Relaxed structures from a DFT study of a vacancy of O in SnO (P4/nmm)

They can include metastable forms and reference structures, such as a clean host or a free molecule. Learned potentials proposed many of the starting structures, and made any amorphous part.

The perfect supercell (60 O and 60 Sn atoms), relaxed in HSE06:
120
Lattice="-3.8079 -7.6159 9.8774 7.6159 3.8079 9.8774 -7.6159 11.4238 0" pbc="T T T"
Sn -2.856 4.76 1.141
Sn -6.664 8.568 1.141
Sn -0.952 -0.952 3.798
Sn -4.76 2.856 3.798
Sn -0.952 2.856 3.798
Sn -4.76 6.664 3.798
Sn -0.952 6.664 3.798
Sn -4.76 10.472 3.798
O -0.952 -2.856 4.938
O -2.856 -0.952 4.939
O 0.952 -0.952 4.939
O -4.76 0.952 4.938
O -0.952 0.952 4.938
O 2.856 0.952 4.938
O -2.856 2.856 4.939
O 0.952 2.856 4.939
O -4.76 4.76 4.938
O -0.952 4.76 4.938
O -6.664 6.664 4.939
O -2.856 6.664 4.939
O -4.76 8.568 4.938
O -0.952 8.568 4.938
O -2.856 10.472 4.939
Sn -2.856 -2.856 6.08
Sn -2.856 0.952 6.08
Sn 0.952 0.952 6.08
Sn -6.664 4.76 6.08
Sn -2.856 4.76 6.08
Sn 0.952 4.76 6.08
Sn -6.664 8.568 6.08
Sn -2.856 8.568 6.08
Sn -2.856 12.376 6.08
Sn -4.76 -0.952 8.736
Sn -0.952 -0.952 8.736
Sn -8.568 2.856 8.736
Sn -4.76 2.856 8.736
Sn -0.952 2.856 8.736
Sn 2.856 2.856 8.736
Sn -8.568 6.664 8.736
Sn -4.76 6.664 8.736
Sn -0.952 6.664 8.736
Sn 2.856 6.664 8.736
Sn -4.76 10.472 8.736
Sn -0.952 10.472 8.736
Sn -0.952 14.28 8.736
O -2.856 -4.76 9.878
O -4.76 -2.856 9.877
O -0.952 -2.856 9.877
O -6.664 -0.952 9.878
O -2.856 -0.952 9.878
O 0.952 -0.952 9.878
O -8.568 0.952 9.877
O -4.76 0.952 9.877
O -0.952 0.952 9.877
O 2.856 0.952 9.877
O -10.472 2.856 9.878
O -6.664 2.856 9.878
O -2.856 2.856 9.878
O 0.952 2.856 9.878
O 4.76 2.856 9.878
O -8.568 4.76 9.877
O -4.76 4.76 9.877
O -0.952 4.76 9.877
O 2.856 4.76 9.877
O 6.664 4.76 9.877
O -6.664 6.664 9.878
O -2.856 6.664 9.878
O 0.952 6.664 9.878
O 4.76 6.664 9.878
O -4.76 8.568 9.877
O -0.952 8.568 9.877
O 2.856 8.568 9.877
O -2.856 10.472 9.878
O 0.952 10.472 9.878
O -0.952 12.376 9.877
Sn -2.856 -6.664 11.019
Sn -2.856 -2.856 11.019
Sn 0.952 -2.856 11.019
Sn -6.664 0.952 11.019
Sn -2.856 0.952 11.019
Sn 0.952 0.952 11.019
Sn 4.76 0.952 11.019
Sn -6.664 4.76 11.019
Sn -2.856 4.76 11.019
Sn 0.952 4.76 11.019
Sn 4.76 4.76 11.019
Sn -2.856 8.568 11.019
Sn 0.952 8.568 11.019
Sn -0.952 -4.76 13.675
Sn -0.952 -0.952 13.675
Sn 2.856 -0.952 13.675
Sn -4.76 2.856 13.675
Sn -0.952 2.856 13.675
Sn 2.856 2.856 13.675
Sn -4.76 6.664 13.675
Sn -0.952 6.664 13.675
Sn -0.952 10.472 13.675
O 0.952 -4.76 14.817
O -0.952 -2.856 14.816
O 2.856 -2.856 14.816
O -2.856 -0.952 14.817
O 0.952 -0.952 14.817
O 4.76 -0.952 14.817
O -0.952 0.952 14.816
O 2.856 0.952 14.816
O -2.856 2.856 14.817
O 0.952 2.856 14.817
O -4.76 4.76 14.816
O -0.952 4.76 14.816
O -2.856 6.664 14.817
O 0.952 6.664 14.817
O -0.952 8.568 14.816
Sn 0.952 -2.856 15.957
Sn -2.856 0.952 15.957
Sn 0.952 0.952 15.957
Sn -2.856 4.76 15.957
Sn 0.952 4.76 15.957
Sn -2.856 8.568 15.957
Sn 2.856 -0.952 18.614
Sn -0.952 2.856 18.614

A periodic cell (59 O and 60 Sn atoms, charge +1, net moment 1 μB), relaxed in HSE06:
119
Lattice="-3.8079 -7.6159 9.8774 7.6159 3.8079 9.8774 -7.6159 11.4238 0" pbc="T T T"
Sn -2.868 4.752 1.155
Sn -6.649 8.493 1.204
Sn -0.954 -0.94 3.83
Sn -4.773 2.843 3.803
Sn -0.954 2.833 3.82
Sn -4.769 6.675 3.823
Sn -0.967 6.653 3.794
Sn -4.739 10.491 3.834
O -2.878 -0.948 4.949
O -2.862 2.842 4.941
O -4.787 4.749 4.941
O -0.963 4.746 4.93
O -2.878 6.652 4.948
O -0.961 8.547 4.944
O -0.94 -2.835 4.981
O 0.972 -0.934 4.966
O -0.959 0.948 4.979
O -4.797 0.959 4.972
O 2.884 0.978 4.992
O 0.942 2.848 4.959
O -6.655 6.68 4.972
O -4.746 8.579 4.957
O -2.834 10.49 4.978
Sn -2.872 -2.846 6.087
Sn -2.875 0.95 6.103
Sn 0.954 0.955 6.118
Sn -2.866 4.749 6.082
Sn -6.689 4.755 6.064
Sn 0.943 4.756 6.082
Sn -6.65 8.589 6.112
Sn -2.846 8.563 6.099
Sn -2.811 12.4 6.078
Sn -4.794 -0.933 8.738
Sn -0.956 -0.946 8.736
Sn -0.962 2.845 8.731
Sn 2.827 2.849 8.711
Sn -8.556 2.874 8.711
Sn -4.749 2.855 8.714
Sn -0.96 6.648 8.73
Sn 2.868 6.627 8.735
Sn -4.75 6.669 8.735
Sn -4.748 10.487 8.735
Sn -0.963 14.282 8.698
Sn -8.585 6.702 8.758
Sn -0.917 10.458 8.757
O 4.785 2.845 9.779
O -6.692 2.873 9.806
O -4.798 -2.825 9.88
O -0.964 -2.834 9.909
O 0.963 -0.95 9.868
O -6.722 -0.92 9.903
O -2.882 -0.939 9.858
O -0.957 0.939 9.879
O -8.642 1.009 9.869
O -4.787 0.966 9.887
O 2.859 0.966 9.882
O -2.861 2.841 9.872
O 0.936 2.85 9.872
O -0.968 4.75 9.871
O 2.859 4.728 9.889
O 6.737 4.7 9.881
O -8.623 4.758 9.885
O -4.759 4.751 9.867
O 0.955 6.632 9.857
O 4.796 6.612 9.9
O -6.673 6.666 9.872
O -2.861 6.663 9.891
O 2.869 8.52 9.874
O -4.738 8.586 9.87
O -0.94 8.552 9.882
O -2.808 10.514 9.875
O -0.854 12.432 9.886
O -2.881 -4.724 9.962
O 0.973 10.442 9.98
Sn -2.877 -2.796 11.047
Sn 0.963 -2.839 11.02
Sn 0.946 0.949 11.02
Sn -6.681 0.982 11.016
Sn -2.865 0.954 11.018
Sn 4.767 0.977 11.003
Sn 0.939 4.74 11.017
Sn 4.764 4.721 11.013
Sn -6.656 4.762 11.004
Sn -2.858 4.751 11.018
Sn 0.96 8.498 11.041
Sn -2.844 8.571 11.019
Sn -2.855 -6.58 11.071
Sn -4.732 6.671 13.644
Sn -0.965 6.669 13.64
Sn -0.956 -4.772 13.697
Sn -0.944 -0.972 13.676
Sn 2.849 -0.933 13.661
Sn -4.756 2.842 13.675
Sn -0.953 2.835 13.664
Sn 2.83 2.864 13.695
Sn -0.933 10.52 13.681
O -0.941 -2.885 14.833
O -2.858 -0.972 14.795
O 0.955 -0.976 14.83
O 4.769 -0.914 14.781
O -0.945 0.927 14.811
O 2.828 0.955 14.822
O -2.856 2.827 14.811
O 0.929 2.861 14.844
O -4.734 4.766 14.785
O -0.968 4.754 14.771
O -6.636 6.667 14.778
O -2.84 6.682 14.809
O 0.919 6.666 14.796
O -4.74 8.581 14.783
O -0.947 8.607 14.766
Sn 0.982 -2.873 15.941
Sn -2.854 0.928 15.949
Sn -2.845 4.752 15.933
Sn -2.846 8.597 15.924
Sn 0.939 0.942 15.968
Sn 0.907 4.773 15.952
Sn 2.86 -0.936 18.633
Sn -0.969 2.835 18.632

A periodic cell (59 O and 60 Sn atoms, charge +2), relaxed in HSE06:
119
Lattice="-3.8079 -7.6159 9.8774 7.6159 3.8079 9.8774 -7.6159 11.4238 0" pbc="T T T"
Sn -2.856 4.76 1.14
Sn -6.641 8.383 1.256
Sn -0.946 -0.963 3.834
Sn -4.734 2.848 3.798
Sn -0.957 2.849 3.833
Sn -4.751 6.678 3.831
Sn -0.968 6.682 3.8
Sn -4.776 10.477 3.837
O -4.752 4.757 4.935
O -0.962 4.777 4.925
O -2.868 -0.969 4.956
O 0.949 -0.961 5
O -0.955 0.943 4.962
O -4.765 0.959 4.96
O 2.847 0.971 4.982
O -2.84 2.851 4.968
O 0.928 2.863 4.972
O -6.65 6.657 4.956
O -2.866 6.682 4.961
O -8.564 8.545 4.981
O -4.761 8.57 4.973
O -0.954 8.577 4.958
O -2.857 10.487 4.959
Sn -6.666 4.749 6.047
Sn -2.877 -2.868 6.075
Sn -2.856 0.942 6.104
Sn 0.937 0.952 6.123
Sn -2.85 4.767 6.092
Sn 0.94 4.777 6.083
Sn -6.662 8.56 6.119
Sn -2.852 8.58 6.104
Sn -2.839 12.385 6.06
Sn -8.443 2.896 8.618
Sn -1.076 14.241 8.619
Sn -4.805 -0.876 8.722
Sn -0.956 -0.941 8.716
Sn 2.781 2.838 8.711
Sn -4.687 2.876 8.713
Sn -0.951 2.857 8.736
Sn 2.902 6.588 8.719
Sn -4.746 6.659 8.738
Sn -0.95 6.653 8.713
Sn -4.775 10.475 8.736
Sn -8.621 6.686 8.755
Sn -0.9 10.449 8.753
O 4.754 2.809 9.739
O -6.658 2.903 9.742
O -4.84 -2.776 9.826
O -2.889 -0.918 9.825
O 0.986 6.633 9.819
O 2.938 8.49 9.823
O -0.99 -2.844 9.888
O 0.945 -0.968 9.876
O -6.783 -0.826 9.912
O -0.951 0.938 9.866
O 2.835 0.949 9.893
O -4.778 0.997 9.909
O -8.781 1.194 9.866
O -2.831 2.857 9.896
O 0.928 2.857 9.898
O 6.872 4.519 9.872
O -8.786 4.627 9.877
O 2.876 4.716 9.907
O -4.74 4.762 9.901
O -0.952 4.775 9.867
O 4.879 6.541 9.919
O -6.741 6.599 9.861
O -2.849 6.676 9.879
O -4.76 8.567 9.874
O -0.917 8.556 9.887
O -2.781 10.535 9.859
O -0.741 12.504 9.877
O -2.933 -4.693 9.996
O 1.028 10.404 9.992
Sn 0.933 -2.851 11.015
Sn -2.895 -2.741 11.034
Sn 0.928 0.937 11.033
Sn -6.691 1.033 11.013
Sn -2.848 0.963 11.022
Sn 4.746 0.962 10.999
Sn -6.651 4.749 11.003
Sn 4.787 4.678 11.014
Sn -2.829 4.774 11.034
Sn 0.948 4.752 11.021
Sn 0.991 8.452 11.029
Sn -2.838 8.562 11.014
Sn -2.88 -6.481 11.137
Sn 2.84 -0.946 13.648
Sn -0.937 2.849 13.644
Sn -4.751 6.652 13.63
Sn -0.956 6.674 13.627
Sn -0.977 -4.767 13.703
Sn -0.941 -0.965 13.668
Sn -4.76 2.847 13.673
Sn 2.849 2.861 13.69
Sn -0.943 10.487 13.686
O -0.946 -2.876 14.832
O 0.958 -0.977 14.829
O -2.854 -0.944 14.787
O 4.747 -0.937 14.77
O -0.926 0.939 14.791
O 2.829 0.95 14.806
O -2.839 2.837 14.782
O 0.948 2.872 14.833
O -4.75 4.755 14.789
O -0.945 4.773 14.756
O -6.66 6.648 14.771
O -2.855 6.669 14.774
O 0.955 6.678 14.766
O -4.765 8.557 14.754
O -0.95 8.587 14.786
Sn 0.974 -2.879 15.924
Sn 0.947 0.947 15.95
Sn -2.837 0.95 15.933
Sn -2.839 4.759 15.915
Sn 0.932 4.782 15.923
Sn -2.867 8.569 15.912
Sn 2.865 -0.92 18.615
Sn -0.962 2.824 18.611

A periodic cell (59 O and 60 Sn atoms, charge +1, net moment 1 μB), relaxed in HSE06:
119
Lattice="-3.8079 -7.6159 9.8774 7.6159 3.8079 9.8774 -7.6159 11.4238 0" pbc="T T T"
Sn -2.866 4.753 1.15
Sn -6.649 8.491 1.199
Sn -0.954 -0.941 3.825
Sn -4.771 2.844 3.798
Sn -0.953 2.834 3.815
Sn -4.769 6.674 3.818
Sn -0.965 6.654 3.79
Sn -4.74 10.489 3.83
O -2.877 -0.947 4.945
O -2.86 2.844 4.936
O -4.786 4.75 4.937
O -0.961 4.748 4.925
O -2.876 6.652 4.942
O -0.96 8.547 4.94
O -0.941 -2.838 4.975
O 0.971 -0.935 4.962
O -0.957 0.948 4.973
O -4.794 0.961 4.967
O 2.883 0.976 4.986
O 0.943 2.848 4.955
O -6.656 6.678 4.966
O -4.747 8.577 4.952
O -2.835 10.488 4.972
Sn -2.872 -2.847 6.081
Sn -2.873 0.951 6.098
Sn 0.954 0.954 6.113
Sn -2.865 4.75 6.077
Sn -6.689 4.754 6.059
Sn 0.945 4.757 6.078
Sn -6.652 8.587 6.107
Sn -2.847 8.562 6.094
Sn -2.812 12.398 6.073
Sn -4.791 -0.932 8.733
Sn -0.956 -0.946 8.731
Sn -0.96 2.846 8.725
Sn 2.828 2.85 8.706
Sn -8.556 2.872 8.705
Sn -4.748 2.856 8.709
Sn -0.959 6.648 8.725
Sn 2.87 6.628 8.73
Sn -4.751 6.667 8.73
Sn -4.75 10.485 8.73
Sn -0.963 14.281 8.694
Sn -8.586 6.7 8.753
Sn -0.918 10.456 8.752
O 4.785 2.845 9.776
O -6.692 2.872 9.8
O -4.796 -2.824 9.874
O -0.964 -2.834 9.903
O 0.963 -0.951 9.864
O -6.72 -0.919 9.898
O -2.88 -0.938 9.854
O -0.956 0.941 9.873
O -8.641 1.008 9.865
O -4.785 0.967 9.883
O 2.859 0.965 9.875
O -2.859 2.842 9.867
O 0.937 2.851 9.867
O 2.861 4.729 9.883
O 6.736 4.7 9.875
O -8.625 4.755 9.88
O -4.76 4.75 9.863
O -0.966 4.751 9.866
O 0.957 6.634 9.851
O 4.797 6.614 9.896
O -6.675 6.663 9.867
O -2.861 6.662 9.885
O 2.871 8.521 9.87
O -4.74 8.583 9.865
O -0.94 8.551 9.878
O -2.81 10.511 9.87
O -0.857 12.428 9.881
O -2.881 -4.725 9.959
O 0.973 10.441 9.973
Sn -2.876 -2.796 11.042
Sn 0.962 -2.841 11.015
Sn 0.947 0.95 11.015
Sn -6.68 0.982 11.011
Sn -2.863 0.956 11.013
Sn 4.766 0.975 10.998
Sn 0.941 4.741 11.012
Sn 4.764 4.721 11.008
Sn -6.657 4.761 10.999
Sn -2.857 4.751 11.013
Sn 0.961 8.498 11.036
Sn -2.845 8.569 11.014
Sn -2.856 -6.582 11.067
Sn -4.733 6.669 13.639
Sn -0.965 6.668 13.635
Sn -0.956 -4.773 13.692
Sn -0.943 -0.971 13.671
Sn 2.848 -0.934 13.656
Sn -4.756 2.841 13.671
Sn -0.952 2.836 13.659
Sn 2.831 2.865 13.69
Sn -0.934 10.517 13.676
O -0.94 -2.885 14.827
O -2.855 -0.97 14.79
O 0.956 -0.976 14.826
O 4.768 -0.916 14.777
O -0.943 0.928 14.806
O 2.829 0.955 14.816
O -2.854 2.827 14.805
O 0.931 2.863 14.839
O -4.735 4.764 14.781
O -0.967 4.754 14.768
O -6.637 6.665 14.774
O -2.842 6.68 14.804
O 0.921 6.666 14.79
O -4.742 8.579 14.778
O -0.948 8.604 14.762
Sn 0.982 -2.874 15.936
Sn -2.852 0.929 15.944
Sn -2.845 4.752 15.928
Sn 0.909 4.774 15.947
Sn -2.847 8.595 15.919
Sn 0.941 0.943 15.963
Sn 2.861 -0.936 18.628
Sn -0.968 2.835 18.627

The perfect supercell (60 O and 60 Sn atoms), relaxed in DD-r2SCAN:
120
Lattice="-3.8079 -7.6159 9.8774 7.6159 3.8079 9.8774 -7.6159 11.4238 0" pbc="T T T"
Sn -2.856 4.76 1.135
Sn -6.664 8.568 1.135
Sn -0.952 -0.952 3.804
Sn -4.76 2.856 3.804
Sn -0.952 2.856 3.804
Sn -4.76 6.664 3.804
Sn -0.952 6.664 3.804
Sn -4.76 10.472 3.804
O -0.952 -2.856 4.938
O -2.856 -0.952 4.939
O 0.952 -0.952 4.939
O -4.76 0.952 4.938
O -0.952 0.952 4.938
O 2.856 0.952 4.938
O -2.856 2.856 4.939
O 0.952 2.856 4.939
O -4.76 4.76 4.938
O -0.952 4.76 4.938
O -6.664 6.664 4.939
O -2.856 6.664 4.939
O -4.76 8.568 4.938
O -0.952 8.568 4.938
O -2.856 10.472 4.939
Sn -2.856 -2.856 6.074
Sn -2.856 0.952 6.074
Sn 0.952 0.952 6.074
Sn -6.664 4.76 6.074
Sn -2.856 4.76 6.074
Sn 0.952 4.76 6.074
Sn -6.664 8.568 6.074
Sn -2.856 8.568 6.074
Sn -2.856 12.376 6.074
Sn -4.76 -0.952 8.743
Sn -0.952 -0.952 8.743
Sn -8.568 2.856 8.743
Sn -4.76 2.856 8.743
Sn -0.952 2.856 8.743
Sn 2.856 2.856 8.743
Sn -8.568 6.664 8.743
Sn -4.76 6.664 8.743
Sn -0.952 6.664 8.743
Sn 2.856 6.664 8.743
Sn -4.76 10.472 8.743
Sn -0.952 10.472 8.743
Sn -0.952 14.28 8.743
O -2.856 -4.76 9.878
O -4.76 -2.856 9.877
O -0.952 -2.856 9.877
O -6.664 -0.952 9.878
O -2.856 -0.952 9.878
O 0.952 -0.952 9.878
O -8.568 0.952 9.877
O -4.76 0.952 9.877
O -0.952 0.952 9.877
O 2.856 0.952 9.877
O -10.472 2.856 9.878
O -6.664 2.856 9.878
O -2.856 2.856 9.878
O 0.952 2.856 9.878
O 4.76 2.856 9.878
O -8.568 4.76 9.877
O -4.76 4.76 9.877
O -0.952 4.76 9.877
O 2.856 4.76 9.877
O 6.664 4.76 9.877
O -6.664 6.664 9.878
O -2.856 6.664 9.878
O 0.952 6.664 9.878
O 4.76 6.664 9.878
O -4.76 8.568 9.877
O -0.952 8.568 9.877
O 2.856 8.568 9.877
O -2.856 10.472 9.878
O 0.952 10.472 9.878
O -0.952 12.376 9.877
Sn -2.856 -6.664 11.012
Sn -2.856 -2.856 11.012
Sn 0.952 -2.856 11.012
Sn -6.664 0.952 11.012
Sn -2.856 0.952 11.012
Sn 0.952 0.952 11.012
Sn 4.76 0.952 11.012
Sn -6.664 4.76 11.012
Sn -2.856 4.76 11.012
Sn 0.952 4.76 11.012
Sn 4.76 4.76 11.012
Sn -2.856 8.568 11.012
Sn 0.952 8.568 11.012
Sn -0.952 -4.76 13.681
Sn -0.952 -0.952 13.681
Sn 2.856 -0.952 13.681
Sn -4.76 2.856 13.681
Sn -0.952 2.856 13.681
Sn 2.856 2.856 13.681
Sn -4.76 6.664 13.681
Sn -0.952 6.664 13.681
Sn -0.952 10.472 13.681
O 0.952 -4.76 14.817
O -0.952 -2.856 14.816
O 2.856 -2.856 14.816
O -2.856 -0.952 14.817
O 0.952 -0.952 14.817
O 4.76 -0.952 14.817
O -0.952 0.952 14.816
O 2.856 0.952 14.816
O -2.856 2.856 14.817
O 0.952 2.856 14.817
O -4.76 4.76 14.816
O -0.952 4.76 14.816
O -2.856 6.664 14.817
O 0.952 6.664 14.817
O -0.952 8.568 14.816
Sn 0.952 -2.856 15.951
Sn -2.856 0.952 15.951
Sn 0.952 0.952 15.951
Sn -2.856 4.76 15.951
Sn 0.952 4.76 15.951
Sn -2.856 8.568 15.951
Sn 2.856 -0.952 18.62
Sn -0.952 2.856 18.62

The perfect supercell (60 O and 60 Sn atoms), relaxed in HISS:
120
Lattice="-3.8079 -7.6159 9.8774 7.6159 3.8079 9.8774 -7.6159 11.4238 0" pbc="T T T"
Sn -2.856 4.76 1.127
Sn -6.664 8.568 1.127
Sn -0.952 -0.952 3.812
Sn -4.76 2.856 3.812
Sn -0.952 2.856 3.812
Sn -4.76 6.664 3.812
Sn -0.952 6.664 3.812
Sn -4.76 10.472 3.812
O -0.952 -2.856 4.938
O -2.856 -0.952 4.939
O 0.952 -0.952 4.939
O -4.76 0.952 4.938
O -0.952 0.952 4.938
O 2.856 0.952 4.938
O -2.856 2.856 4.939
O 0.952 2.856 4.939
O -4.76 4.76 4.938
O -0.952 4.76 4.938
O -6.664 6.664 4.939
O -2.856 6.664 4.939
O -4.76 8.568 4.938
O -0.952 8.568 4.938
O -2.856 10.472 4.939
Sn -2.856 -2.856 6.065
Sn -2.856 0.952 6.065
Sn 0.952 0.952 6.065
Sn -6.664 4.76 6.065
Sn -2.856 4.76 6.065
Sn 0.952 4.76 6.065
Sn -6.664 8.568 6.065
Sn -2.856 8.568 6.065
Sn -2.856 12.376 6.065
Sn -4.76 -0.952 8.751
Sn -0.952 -0.952 8.751
Sn -8.568 2.856 8.751
Sn -4.76 2.856 8.751
Sn -0.952 2.856 8.751
Sn 2.856 2.856 8.751
Sn -8.568 6.664 8.751
Sn -4.76 6.664 8.751
Sn -0.952 6.664 8.751
Sn 2.856 6.664 8.751
Sn -4.76 10.472 8.751
Sn -0.952 10.472 8.751
Sn -0.952 14.28 8.751
O -2.856 -4.76 9.878
O -4.76 -2.856 9.877
O -0.952 -2.856 9.877
O -6.664 -0.952 9.878
O -2.856 -0.952 9.878
O 0.952 -0.952 9.878
O -8.568 0.952 9.877
O -4.76 0.952 9.877
O -0.952 0.952 9.877
O 2.856 0.952 9.877
O -10.472 2.856 9.878
O -6.664 2.856 9.878
O -2.856 2.856 9.878
O 0.952 2.856 9.878
O 4.76 2.856 9.878
O -8.568 4.76 9.877
O -4.76 4.76 9.877
O -0.952 4.76 9.877
O 2.856 4.76 9.877
O 6.664 4.76 9.877
O -6.664 6.664 9.878
O -2.856 6.664 9.878
O 0.952 6.664 9.878
O 4.76 6.664 9.878
O -4.76 8.568 9.877
O -0.952 8.568 9.877
O 2.856 8.568 9.877
O -2.856 10.472 9.878
O 0.952 10.472 9.878
O -0.952 12.376 9.877
Sn -2.856 -6.664 11.004
Sn -2.856 -2.856 11.004
Sn 0.952 -2.856 11.004
Sn -6.664 0.952 11.004
Sn -2.856 0.952 11.004
Sn 0.952 0.952 11.004
Sn 4.76 0.952 11.004
Sn -6.664 4.76 11.004
Sn -2.856 4.76 11.004
Sn 0.952 4.76 11.004
Sn 4.76 4.76 11.004
Sn -2.856 8.568 11.004
Sn 0.952 8.568 11.004
Sn -0.952 -4.76 13.69
Sn -0.952 -0.952 13.69
Sn 2.856 -0.952 13.69
Sn -4.76 2.856 13.69
Sn -0.952 2.856 13.69
Sn 2.856 2.856 13.69
Sn -4.76 6.664 13.69
Sn -0.952 6.664 13.69
Sn -0.952 10.472 13.69
O 0.952 -4.76 14.816
O -0.952 -2.856 14.816
O 2.856 -2.856 14.816
O -2.856 -0.952 14.816
O 0.952 -0.952 14.816
O 4.76 -0.952 14.816
O -0.952 0.952 14.816
O 2.856 0.952 14.816
O -2.856 2.856 14.816
O 0.952 2.856 14.816
O -4.76 4.76 14.816
O -0.952 4.76 14.816
O -2.856 6.664 14.816
O 0.952 6.664 14.816
O -0.952 8.568 14.816
Sn 0.952 -2.856 15.943
Sn -2.856 0.952 15.943
Sn 0.952 0.952 15.943
Sn -2.856 4.76 15.943
Sn 0.952 4.76 15.943
Sn -2.856 8.568 15.943
Sn 2.856 -0.952 18.628
Sn -0.952 2.856 18.628

The perfect supercell (60 O and 60 Sn atoms), relaxed in r2SCAN:
120
Lattice="-3.8079 -7.6159 9.8774 7.6159 3.8079 9.8774 -7.6159 11.4238 0" pbc="T T T"
Sn -2.856 4.76 1.148
Sn -6.664 8.568 1.148
Sn -0.952 -0.952 3.791
Sn -4.76 2.856 3.791
Sn -0.952 2.856 3.791
Sn -4.76 6.664 3.791
Sn -0.952 6.664 3.791
Sn -4.76 10.472 3.791
O -0.952 -2.856 4.938
O -2.856 -0.952 4.939
O 0.952 -0.952 4.939
O -4.76 0.952 4.938
O -0.952 0.952 4.938
O 2.856 0.952 4.938
O -2.856 2.856 4.939
O 0.952 2.856 4.939
O -4.76 4.76 4.938
O -0.952 4.76 4.938
O -6.664 6.664 4.939
O -2.856 6.664 4.939
O -4.76 8.568 4.938
O -0.952 8.568 4.938
O -2.856 10.472 4.939
Sn -2.856 -2.856 6.086
Sn -2.856 0.952 6.086
Sn 0.952 0.952 6.086
Sn -6.664 4.76 6.086
Sn -2.856 4.76 6.086
Sn 0.952 4.76 6.086
Sn -6.664 8.568 6.086
Sn -2.856 8.568 6.086
Sn -2.856 12.376 6.086
Sn -4.76 -0.952 8.73
Sn -0.952 -0.952 8.73
Sn -8.568 2.856 8.73
Sn -4.76 2.856 8.73
Sn -0.952 2.856 8.73
Sn 2.856 2.856 8.73
Sn -8.568 6.664 8.73
Sn -4.76 6.664 8.73
Sn -0.952 6.664 8.73
Sn 2.856 6.664 8.73
Sn -4.76 10.472 8.73
Sn -0.952 10.472 8.73
Sn -0.952 14.28 8.73
O -2.856 -4.76 9.878
O -4.76 -2.856 9.877
O -0.952 -2.856 9.877
O -6.664 -0.952 9.878
O -2.856 -0.952 9.878
O 0.952 -0.952 9.878
O -8.568 0.952 9.877
O -4.76 0.952 9.877
O -0.952 0.952 9.877
O 2.856 0.952 9.877
O -10.472 2.856 9.878
O -6.664 2.856 9.878
O -2.856 2.856 9.878
O 0.952 2.856 9.878
O 4.76 2.856 9.878
O -8.568 4.76 9.877
O -4.76 4.76 9.877
O -0.952 4.76 9.877
O 2.856 4.76 9.877
O 6.664 4.76 9.877
O -6.664 6.664 9.878
O -2.856 6.664 9.878
O 0.952 6.664 9.878
O 4.76 6.664 9.878
O -4.76 8.568 9.877
O -0.952 8.568 9.877
O 2.856 8.568 9.877
O -2.856 10.472 9.878
O 0.952 10.472 9.878
O -0.952 12.376 9.877
Sn -2.856 -6.664 11.025
Sn -2.856 -2.856 11.025
Sn 0.952 -2.856 11.025
Sn -6.664 0.952 11.025
Sn -2.856 0.952 11.025
Sn 0.952 0.952 11.025
Sn 4.76 0.952 11.025
Sn -6.664 4.76 11.025
Sn -2.856 4.76 11.025
Sn 0.952 4.76 11.025
Sn 4.76 4.76 11.025
Sn -2.856 8.568 11.025
Sn 0.952 8.568 11.025
Sn -0.952 -4.76 13.668
Sn -0.952 -0.952 13.668
Sn 2.856 -0.952 13.668
Sn -4.76 2.856 13.668
Sn -0.952 2.856 13.668
Sn 2.856 2.856 13.668
Sn -4.76 6.664 13.668
Sn -0.952 6.664 13.668
Sn -0.952 10.472 13.668
O 0.952 -4.76 14.816
O -0.952 -2.856 14.816
O 2.856 -2.856 14.816
O -2.856 -0.952 14.816
O 0.952 -0.952 14.816
O 4.76 -0.952 14.816
O -0.952 0.952 14.816
O 2.856 0.952 14.816
O -2.856 2.856 14.816
O 0.952 2.856 14.816
O -4.76 4.76 14.816
O -0.952 4.76 14.816
O -2.856 6.664 14.816
O 0.952 6.664 14.816
O -0.952 8.568 14.816
Sn 0.952 -2.856 15.964
Sn -2.856 0.952 15.964
Sn 0.952 0.952 15.964
Sn -2.856 4.76 15.964
Sn 0.952 4.76 15.964
Sn -2.856 8.568 15.964
Sn 2.856 -0.952 18.607
Sn -0.952 2.856 18.607
